Relaxed structures from a DFT study of an O vacancy near the interface of Al2SiO5 on GaN(0001)

They can include metastable forms and reference structures, such as a clean host or a free molecule. Learned potentials proposed many of the starting structures, and made any amorphous part.

A periodic cell (Al60Ga150H8N150O151Si30), relaxed in HSE06:
549
Lattice="11.037 11.47 0 -11.92 11.47 0 0.5053 -0.5656 23.5528" pbc="T T T"
N -10.491 10.14 0.049
N 0.989 10.143 0.048
N -8.346 12.398 0.039
N 3.138 12.402 0.045
N 0.456 1.674 0.078
N 2.684 3.969 0.091
N -3.42 5.557 0.107
N -1.2 7.85 0.085
N -4.252 8.608 0.064
N 7.236 8.61 0.08
N -2.109 10.871 0.083
N 9.375 10.875 0.099
N 0.013 13.137 0.068
N 2.238 15.442 0.086
N -3.865 17.026 0.088
N -1.639 19.318 0.069
Ga 3.63 7.544 0.521
Ga -3.476 12.193 0.492
Ga 8.012 12.195 0.531
Ga -6.547 12.962 0.493
Ga 4.933 12.967 0.522
Ga -4.368 15.205 0.546
Ga 3.18 19.011 0.521
Ga 1.411 5.309 0.627
Ga -1.614 6.008 0.627
Ga -4.799 6.828 0.639
Ga -5.644 9.837 0.56
Ga 5.838 9.835 0.574
Ga -8.669 10.559 0.591
Ga 2.815 10.558 0.593
Ga -1.255 14.485 0.625
Ga 7.114 15.205 0.568
Ga -7.425 15.989 0.585
Ga 4.047 15.991 0.589
Ga 0.953 16.772 0.61
Ga -2.055 17.473 0.601
Ga -5.239 18.299 0.633
Ga -0.805 3.016 0.657
Ga 0.587 8.335 0.661
Ga -2.55 9.083 0.736
Ga -11.815 11.385 0.726
Ga -0.341 11.382 0.723
Ga -9.686 13.669 0.697
Ga 1.79 13.67 0.691
Ga 0.142 19.802 0.655
Ga -2.982 20.553 0.738
N -3.892 3.741 2.533
N -7.871 7.563 2.525
N 3.609 7.563 2.53
N -5.64 9.882 2.528
N 5.838 9.882 2.541
N -3.458 12.156 2.477
N 8.022 12.159 2.505
N -6.529 12.914 2.476
N 4.946 12.918 2.498
N -4.333 15.207 2.515
N -0.799 2.985 2.603
N 1.42 5.298 2.584
N -1.661 6.041 2.583
N -4.766 6.812 2.593
N 0.557 8.335 2.595
N -8.726 10.618 2.555
N 2.75 10.619 2.56
N -11.83 11.381 2.642
N -0.354 11.379 2.64
N -9.634 13.664 2.62
N 1.841 13.664 2.617
N -1.244 14.45 2.58
N -7.418 15.967 2.556
N 4.057 15.97 2.558
N 0.973 16.764 2.57
N -2.103 17.507 2.564
N -5.207 18.279 2.59
N 0.114 19.803 2.588
N -2.539 9.101 2.65
N -2.978 20.57 2.651
Ga 0.52 1.704 3.25
Ga -2.576 2.471 3.186
Ga 2.742 4 3.195
Ga -0.341 4.771 3.22
Ga -3.441 5.527 3.19
Ga -6.545 6.29 3.171
Ga 4.935 6.289 3.17
Ga 1.881 7.064 3.233
Ga -1.209 7.817 3.237
Ga -4.331 8.595 3.209
Ga 7.147 8.592 3.206
Ga -7.406 9.338 3.172
Ga 4.071 9.339 3.178
Ga -10.48 10.114 3.232
Ga 0.998 10.117 3.239
Ga -2.136 10.9 3.229
Ga 9.345 10.897 3.232
Ga -5.212 11.657 3.168
Ga 6.264 11.656 3.182
Ga -8.28 12.395 3.194
Ga 3.192 12.395 3.201
Ga 0.075 13.175 3.245
Ga -3.019 13.936 3.169
Ga -6.096 14.696 3.162
Ga 5.38 14.702 3.174
Ga 2.296 15.47 3.191
Ga -0.787 16.235 3.204
Ga -3.883 16.993 3.176
Ga 1.436 18.529 3.222
Ga -1.651 19.281 3.228
N -2.562 2.465 5.142
N -3.435 5.524 5.148
N -6.537 6.287 5.13
N 4.94 6.286 5.132
N -7.409 9.347 5.138
N 4.065 9.349 5.145
N -5.202 11.65 5.132
N 6.271 11.651 5.142
N -3.002 13.927 5.131
N -6.091 14.694 5.124
N 5.386 14.701 5.133
N -3.878 16.988 5.136
N 0.533 1.696 5.195
N 2.738 3.988 5.155
N -0.341 4.76 5.167
N 1.865 7.061 5.182
N -1.213 7.827 5.185
N -4.324 8.592 5.163
N 7.149 8.59 5.159
N -10.495 10.119 5.179
N 0.984 10.12 5.19
N -2.119 10.892 5.178
N 9.357 10.889 5.174
N -8.288 12.4 5.154
N 3.183 12.399 5.162
N 0.091 13.165 5.194
N 2.297 15.457 5.153
N -0.782 16.223 5.153
N 1.423 18.526 5.169
N -1.658 19.293 5.174
Ga 0.089 -0.091 5.819
Ga 2.307 2.206 5.803
Ga -0.797 2.977 5.788
Ga -3.887 3.739 5.774
Ga 4.506 4.505 5.768
Ga 1.427 5.27 5.793
Ga -1.667 6.037 5.784
Ga -4.777 6.796 5.765
Ga 6.704 6.795 5.761
Ga -7.84 7.562 5.785
Ga 3.64 7.565 5.795
Ga 0.553 8.341 5.829
Ga -2.555 9.098 5.796
Ga 8.918 9.096 5.786
Ga -5.652 9.866 5.784
Ga 5.822 9.862 5.79
Ga -8.726 10.616 5.806
Ga 2.752 10.616 5.822
Ga -0.349 11.381 5.831
Ga -3.444 12.158 5.802
Ga 8.035 12.159 5.795
Ga -6.528 12.919 5.782
Ga 4.943 12.925 5.781
Ga 1.864 13.679 5.81
Ga -1.239 14.444 5.785
Ga -4.326 15.202 5.762
Ga 4.062 15.98 5.774
Ga 0.984 16.737 5.787
Ga -2.109 17.5 5.766
Ga 0.11 19.806 5.812
N -0.789 2.974 7.738
N -3.883 3.736 7.73
N 4.501 4.5 7.723
N 1.429 5.268 7.742
N -1.656 6.038 7.731
N -4.78 6.791 7.716
N 6.701 6.789 7.713
N -7.837 7.553 7.729
N 3.643 7.558 7.742
N 8.92 9.091 7.738
N -5.652 9.865 7.739
N 5.818 9.863 7.745
N 8.047 12.158 7.744
N -6.531 12.919 7.737
N 4.935 12.932 7.729
N -1.23 14.44 7.738
N -4.321 15.194 7.718
N 4.057 15.981 7.729
N 0.989 16.737 7.735
N -2.096 17.498 7.708
N 0.079 -0.097 7.78
N 2.302 2.196 7.772
N 0.567 8.355 7.786
N -2.545 9.092 7.752
N -8.734 10.611 7.769
N 2.747 10.611 7.791
N -0.353 11.374 7.8
N -3.432 12.151 7.761
N 1.861 13.672 7.783
N 0.121 19.819 7.763
Ga -3.437 5.536 8.322
Ga -4.324 8.57 8.346
Ga 6.267 11.662 8.339
Ga -0.772 16.225 8.35
Ga -3.873 16.995 8.302
Ga -1.656 19.287 8.337
Ga 0.518 1.692 8.383
Ga -2.55 2.473 8.374
Ga 2.748 3.995 8.382
Ga -0.335 4.755 8.355
Ga -6.537 6.28 8.404
Ga 4.942 6.272 8.391
Ga 1.889 7.05 8.383
Ga -1.203 7.821 8.37
Ga 7.147 8.573 8.354
Ga -7.413 9.316 8.399
Ga 4.065 9.32 8.433
Ga -10.499 10.133 8.438
Ga -2.127 10.864 8.426
Ga 9.341 10.864 8.412
Ga -5.207 11.649 8.367
Ga -8.281 12.386 8.396
Ga 3.197 12.391 8.411
Ga 0.081 13.168 8.396
Ga -2.987 13.941 8.381
Ga -6.097 14.711 8.361
Ga 5.375 14.717 8.365
Ga 2.307 15.474 8.393
Ga 1.444 18.52 8.374
Ga 0.991 10.135 8.474
N -3.849 17.002 10.228
N 0.5 1.685 10.346
N -2.538 2.492 10.337
N 2.732 3.988 10.35
N -0.326 4.746 10.307
N -3.418 5.556 10.258
N 4.939 6.241 10.347
N 1.899 7.037 10.315
N -1.163 7.809 10.315
N -4.328 8.558 10.275
N 7.134 8.556 10.295
N -7.41 9.283 10.342
N -5.209 11.661 10.321
N 6.262 11.691 10.261
N -2.968 13.954 10.35
N -6.099 14.722 10.311
N 5.371 14.736 10.314
N -0.755 16.221 10.299
N 1.452 18.517 10.305
N -1.627 19.274 10.265
N -6.539 6.261 10.368
N 4.065 9.283 10.394
N -10.515 10.167 10.438
N -2.16 10.855 10.412
N 9.301 10.854 10.391
N -8.275 12.376 10.368
N 3.2 12.383 10.383
N 0.068 13.166 10.364
N 2.299 15.477 10.366
N 0.983 10.167 10.495
Ga -2.093 17.508 10.837
Ga 2.285 2.188 10.877
Ga -3.885 3.795 10.859
Ga 1.422 5.283 10.938
Ga -1.652 6.035 10.859
Ga -4.771 6.791 10.918
Ga 6.717 6.762 10.881
Ga 0.599 8.314 10.943
Ga -5.643 9.844 10.878
Ga 5.844 9.876 10.895
Ga 7.99 12.18 10.949
Ga -6.515 12.934 10.935
Ga 4.966 12.935 10.938
Ga 1.854 13.676 10.889
Ga -4.321 15.258 10.872
Ga 0.123 19.789 10.895
Ga -0.781 2.992 10.974
Ga 4.492 4.491 11.029
Ga -2.572 9.012 10.991
Ga 8.905 9.009 10.981
Ga -8.683 10.57 11.046
Ga -0.423 11.411 11.047
Ga 11.039 11.399 11.027
Ga -3.468 12.182 10.964
Ga -1.212 14.482 10.988
Ga 4.056 15.979 11.046
Ga 0.982 16.771 10.958
Ga -7.854 7.522 11.108
Ga 3.64 7.493 11.11
Ga 2.822 10.591 11.121
H -2.515 8.65 12.48
H -2.89 20.108 12.462
O 6.026 10.366 12.597
O 2.245 2.023 12.734
O -3.927 3.864 12.714
O -1.704 5.674 12.711
O -4.658 6.504 12.736
O 1.076 8.178 12.738
O -5.477 9.867 12.669
O -4.326 15.28 12.725
O -2.13 17.156 12.677
O -5.087 17.835 12.663
O 0.464 19.663 12.685
O 1.151 5.437 12.835
O -8.218 10.322 12.798
O 7.905 12.564 12.814
O -6.431 13.237 12.806
O 5.031 13.302 12.799
O 1.819 13.575 12.756
O -0.396 0.359 12.881
O -0.374 3.135 12.88
O 4.157 4.103 12.878
O 3.589 6.986 12.885
O 3.314 10.5 12.893
O -0.815 11.878 12.904
O -3.605 12.499 12.851
O -0.805 14.647 12.895
O 3.75 15.659 12.934
O 0.738 16.918 12.856
O 3.123 18.557 12.893
Al 6.687 13.745 13.418
Al 0.622 1.744 13.521
Al -0.36 4.809 13.483
Al -3.312 5.467 13.511
Al 0.2 13.281 13.528
Al -4.794 13.729 13.459
Al -0.802 16.33 13.513
Al -3.71 16.9 13.514
Al -8.051 13.594 13.589
Al 3.451 13.724 13.604
Al 2.157 6.591 13.76
Al 1.739 18.071 13.797
Al 9.06 11.645 13.853
Al -2.37 11.689 13.885
O -3.285 10.108 14.04
O 8.161 10.067 13.982
Si -4.94 10.089 14.113
Si 6.474 10.061 14.075
Si 0.095 20.251 14.13
Si 0.642 8.794 14.165
Al 6.314 7.009 14.252
Si -8.631 10.666 14.295
Si 4.265 4.691 14.405
Al -5.115 7.126 14.375
O -0.908 8.871 14.354
O -10.194 10.175 14.421
Si 2.913 10.821 14.403
O 1.404 10.168 14.491
Si 3.871 16.248 14.47
O -1.435 20.205 14.469
O -3.347 7.115 14.642
O 5.934 8.631 14.56
O -8.378 12.208 14.591
O -3.838 18.476 14.61
O 3.052 12.394 14.678
O 5.504 5.574 14.822
Al -2.525 8.649 14.836
Al 8.82 8.59 14.836
O -2.75 4.552 14.903
O -5.924 5.675 14.879
O -3.035 15.991 14.868
O -5.461 8.755 15.031
O 0.788 19.019 15.013
O 2.88 5.336 15.064
O 1.198 7.486 15.054
O -4.708 13.896 15.129
O 6.729 13.873 15.091
O -7.783 14.631 15.078
O 3.728 14.723 15.134
O 2.519 16.948 15.113
O 0.878 1.735 15.168
O -5.453 11.187 15.153
O 6.085 11.155 15.165
O 0.38 13.193 15.195
O -0.287 5.232 15.264
O -0.681 16.823 15.264
O 9.275 12.251 15.409
O -2.168 12.226 15.474
O -7.909 10.005 15.675
O 3.61 10.309 15.856
Si -1.721 4.774 16.049
Si -2.086 16.34 16.065
Al 0.17 6.712 16.421
O 8.578 9.213 16.391
O -2.598 9.265 16.412
Al -6.11 10.098 16.365
Al -0.3 18.37 16.394
Al 0.682 12.39 16.63
Si 6.331 13.896 16.596
Si -5.204 14.007 16.628
Al 1.467 1.337 16.691
Al 5.239 11.059 16.662
Al -7.583 13.825 16.729
Al 3.345 13.829 16.717
O 4.97 12.965 16.847
O -1.437 3.423 16.916
Al 2.616 4.742 16.864
O 0.831 10.654 16.928
O -1.751 6.116 16.991
O -10.446 10.959 16.966
Al 9.11 12.683 17.009
O -1.785 15.029 16.978
Al 2.289 16.513 16.993
O -2.16 17.738 16.951
Al -2.468 12.647 17.059
O 1.24 15.053 17.056
O 1.556 3.293 17.15
Al -8.619 10.746 17.223
O -8.741 12.601 17.231
O -0.602 19.906 17.184
O -0.18 8.139 17.346
O 2.323 12.504 17.32
O 6.199 15.338 17.252
O -5.066 15.484 17.303
O 1.536 6.065 17.382
Al 2.711 10.666 17.405
O 1.033 17.755 17.406
O 4.053 3.945 17.624
O -4.134 13.061 17.56
O 7.42 13.072 17.56
O 4.006 6.831 17.695
O -4.782 9.815 17.715
O 3.576 15.339 17.711
O 3.472 18.093 17.698
O -4.747 6.786 17.768
O 6.766 6.882 17.794
Si -3.152 9.585 17.834
Si 8.18 9.685 17.823
O 6.571 10.136 17.782
Al -0.255 14.77 17.817
Al 0.018 3.241 17.905
O -6.993 10.648 17.891
O -0.641 12.876 17.911
Si 0.13 21.121 17.863
O -0.21 1.433 17.967
Si 0.472 9.429 17.955
O -9.316 9.165 18.105
Al -3.026 6.679 18.247
O 2.089 9.054 18.175
O 4.263 10.823 18.227
O 8.988 11.156 18.202
Al -3.438 18.255 18.241
O -2.513 11.132 18.253
Al 2.468 7.286 18.397
Al 2.004 18.885 18.423
Si -6.149 6.876 18.548
Al -6.287 15.648 18.545
Si 5.369 7.003 18.567
Al 5.114 15.525 18.599
O -2.84 8.353 18.814
O 8.549 8.48 18.834
Al -5.914 10.038 19.154
O -0.215 10.157 19.189
O -0.557 21.732 19.159
O -0.233 4.167 19.336
O -2.722 5.314 19.341
O -6.489 8.297 19.28
Al 5.495 10.127 19.265
Al -1.121 11.598 19.275
Al 10.352 11.619 19.261
O -3.04 16.835 19.276
O 5.072 8.376 19.422
Al -4.435 13.209 19.38
Al 7.097 13.193 19.412
O -0.587 15.54 19.358
O 5.401 5.638 19.543
O -2.81 14.042 19.527
O -2.351 2.579 19.567
O -5.78 14.305 19.61
O 4.935 17.028 19.554
O 5.741 14.259 19.652
Si -2.197 15.581 19.724
Si -1.803 4.126 19.806
O -4.815 11.503 19.883
O 2.072 6.939 20.006
O 6.7 11.528 19.973
O 1.64 18.473 20.02
O -0.813 0.894 20.922
O -1.247 12.373 20.902
O -6.137 10.032 21.032
O 5.327 10.105 21.144
O 1.386 2.578 21.319
O 2.313 4.731 21.311
O -2.099 7.298 21.344
O -3.467 9.836 21.319
O -10.18 11.12 21.335
O 1.277 11.095 21.308
O -4.339 13.373 21.33
O 0.969 14.033 21.31
O 1.873 16.202 21.274
O -2.531 18.78 21.327
O -1.432 3.839 21.411
O -5.131 7.484 21.354
O 6.367 7.485 21.402
O 2.911 9.031 21.367
O -8.562 9.062 21.367
O 8.023 9.851 21.389
O 7.175 13.398 21.388
O -7.35 14.044 21.421
O 4.146 14.081 21.429
O -1.887 15.316 21.358
Al -5.828 5.867 21.527
Al 5.659 5.876 21.512
O 0.289 6.045 21.483
Si 2.411 6.365 21.471
O 4.045 6.688 21.497
Al -6.885 8.445 21.509
Al 4.619 8.456 21.488
O 0.218 8.655 21.473
Si -4.738 10.803 21.452
Si 6.758 10.822 21.526
Al -2.539 13.614 21.517
Si -5.732 14.386 21.514
Si 5.772 14.389 21.543
Al -0.009 15.705 21.491
O -5.264 15.923 21.493
O 6.231 15.93 21.512
O -0.127 17.529 21.466
Si 1.946 17.834 21.466
O 3.593 18.153 21.495
O -0.223 20.144 21.465
Al -2.077 2.129 21.567
Al 0.436 4.247 21.571
Al -3.562 8.127 21.727
Al 7.931 8.137 21.742
Al 0.809 1.001 21.78
Al 3.024 3.209 21.8
Si -9.967 9.607 21.827
Si 1.512 9.592 21.826
Al 0.378 12.466 21.771
Al 2.587 14.688 21.795
Si -0.61 7.323 21.884
Si -1.042 18.803 21.868
H -2.947 4.997 22.642
H -1.591 10.221 22.62
H 9.875 10.236 22.635
H -7.897 11.84 22.574
H 3.606 11.841 22.579
H -3.39 16.468 22.623
N -4.756 11.122 23.234
N 6.74 11.136 23.297
N 2.309 6.53 23.364
N -2.484 13.398 23.416
N -5.626 14.16 23.418
N 5.854 14.164 23.441
N 1.864 17.996 23.359
N -2.029 1.929 23.459
N 0.205 4.18 23.526
N -6.016 5.719 23.537
N 5.464 5.715 23.536
N -6.858 8.746 23.485
N 4.625 8.746 23.493
N -0.244 15.645 23.483
